We ran binary-encounter-Bethe (BEB) theory on Hartree-Fock orbitals with an ωB97M-V threshold on gaseous GeH2(thf) (name: dihydrido(tetrahydrofuran)germanium) (remark: not checked against measurements) and found that its total electron-impact ionization cross section at 8 eV is 0.0459 Å², its total electron-impact ionization cross section at 10 eV is 0.831 Å², its total electron-impact ionization cross section at 12 eV is 1.72 Å², its total electron-impact ionization cross section at 15 eV is 3.32 Å², its total electron-impact ionization cross section at 20 eV is 6.52 Å² and its total electron-impact ionization cross section at 30 eV is 11.3 Å².
When gaseous Y(OH) (name: hydroxoyttrium) is calculated with binary-encounter-Bethe (BEB) theory on Hartree-Fock orbitals with an ωB97M-V threshold (remark: not checked against measurements; Hartree-Fock's electronic state may differ from DFT's), the total electron-impact ionization cross section at 8 eV is 1.53 Å², the total electron-impact ionization cross section at 10 eV is 2.95 Å², the total electron-impact ionization cross section at 12 eV is 3.97 Å², the total electron-impact ionization cross section at 15 eV is 5.09 Å², the total electron-impact ionization cross section at 20 eV is 6.39 Å² and the total electron-impact ionization cross section at 30 eV is 7.51 Å².
We ran binary-encounter-Bethe (BEB) theory on Hartree-Fock orbitals with an ωB97M-V threshold on gaseous WF2(NH2) (name: amidodifluorotungsten) (remark: not checked against measurements; Hartree-Fock's electronic state may differ from DFT's; a ground state's spin is unsure) and found that its total electron-impact ionization cross section at 8 eV is 0.00750 Å², its total electron-impact ionization cross section at 10 eV is 0.265 Å², its total electron-impact ionization cross section at 12 eV is 0.701 Å², its total electron-impact ionization cross section at 15 eV is 1.49 Å², its total electron-impact ionization cross section at 20 eV is 2.90 Å² and its total electron-impact ionization cross section at 30 eV is 5.56 Å².
When gaseous RuCpMe (name: (cyclopentadienyl)(methyl)ruthenium) is calculated with binary-encounter-Bethe (BEB) theory on Hartree-Fock orbitals with an ωB97M-V threshold (remark: not checked against measurements; Hartree-Fock's electronic state may differ from DFT's), the total electron-impact ionization cross section at 8 eV is 0.207 Å², the total electron-impact ionization cross section at 10 eV is 0.776 Å², the total electron-impact ionization cross section at 12 eV is 2.02 Å², the total electron-impact ionization cross section at 15 eV is 4.17 Å², the total electron-impact ionization cross section at 20 eV is 8.33 Å² and the total electron-impact ionization cross section at 30 eV is 14.2 Å².
When gaseous Sn(NH2) (name: amidotin) is calculated with binary-encounter-Bethe (BEB) theory on Hartree-Fock orbitals with an ωB97M-V threshold (remark: not checked against measurements), the total electron-impact ionization cross section at 8 eV is 0.497 Å², the total electron-impact ionization cross section at 10 eV is 1.13 Å², the total electron-impact ionization cross section at 12 eV is 1.99 Å², the total electron-impact ionization cross section at 15 eV is 3.22 Å², the total electron-impact ionization cross section at 20 eV is 4.81 Å² and the total electron-impact ionization cross section at 30 eV is 6.60 Å².
When gaseous Co(OAc) (name: (acetato)cobalt) is calculated with binary-encounter-Bethe (BEB) theory on Hartree-Fock orbitals with an ωB97M-V threshold (remark: not checked against measurements; Hartree-Fock's electronic state may differ from DFT's), the total electron-impact ionization cross section at 8 eV is 0.0873 Å², the total electron-impact ionization cross section at 10 eV is 0.492 Å², the total electron-impact ionization cross section at 12 eV is 0.834 Å², the total electron-impact ionization cross section at 15 eV is 1.51 Å², the total electron-impact ionization cross section at 20 eV is 3.14 Å² and the total electron-impact ionization cross section at 30 eV is 5.94 Å².
We ran binary-encounter-Bethe (BEB) theory on Hartree-Fock orbitals with an ωB97M-V threshold on gaseous BEtCl (name: chloro(ethyl)boron) (remark: not checked against measurements) and found that its total electron-impact ionization cross section at 8 eV is 0.0334 Å², its total electron-impact ionization cross section at 10 eV is 0.306 Å², its total electron-impact ionization cross section at 12 eV is 0.551 Å², its total electron-impact ionization cross section at 15 eV is 1.38 Å², its total electron-impact ionization cross section at 20 eV is 3.76 Å² and its total electron-impact ionization cross section at 30 eV is 7.20 Å².
We ran binary-encounter-Bethe (BEB) theory on Hartree-Fock orbitals with an ωB97M-V threshold on gaseous Fe(OH) (name: hydroxoiron) (remark: not checked against measurements; Hartree-Fock's electronic state may differ from DFT's; a ground state's spin is unsure) and found that its total electron-impact ionization cross section at 8 eV is 0.0877 Å², its total electron-impact ionization cross section at 10 eV is 0.482 Å², its total electron-impact ionization cross section at 12 eV is 0.816 Å², its total electron-impact ionization cross section at 15 eV is 1.51 Å², its total electron-impact ionization cross section at 20 eV is 2.55 Å² and its total electron-impact ionization cross section at 30 eV is 3.97 Å².